First-principles data

tungsten carbide (space group I4_1md) / r2SCAN / energy released upon reaction with solid Ni 0.00 eV per Ni atom / relative mass increase Δm/m0 for the first Ni uptake step 0.0 %